Simulation summary

Q: What does transition-state theory on rev-vdW-DF2//r2SCAN+rVV10 (no better than guessing on published processes) give for the initial uptake of methoxo(methyl)bis(methylcyclopentadienyl)hafnium after the inhibitor bis(dimethylamino)dimethylsilane (100 Pa; a layer with a one-molecule gap in each cell wherever it stays) on clean copper (111) versus OH-terminated amorphous HfO₂ (6.7 OH/nm²) (precursor gas at 10 Pa) (remark: this method missed its lab check on sticking probabilities; first steps on ideal surfaces, not a film's selectivity; one patch of a glass that a learned potential made; the limits are for a further step that takes 1 s or no time; this approach missed its lab check on selectivity; uptake on Cu(111) may be too high; uptake on HfO2 is rough)?
A: The lower limit of the common logarithm of the Cu(111)-to-HfO₂ uptake-rate ratio at 150 °C is -3.0, the lower limit of the common logarithm of the Cu(111)-to-HfO₂ uptake-rate ratio at 250 °C is -2.1, the lower limit of the common logarithm of the Cu(111)-to-HfO₂ uptake-rate ratio at 350 °C is -1.5, the orders of magnitude by which uptake on Cu(111) is faster than on HfO₂ at 150 °C, upper limit is 5.3, the orders of magnitude by which uptake on Cu(111) is faster than on HfO₂ at 250 °C, upper limit is 4.6 and the orders of magnitude by which uptake on Cu(111) is faster than on HfO₂ at 350 °C, upper limit is 4.2.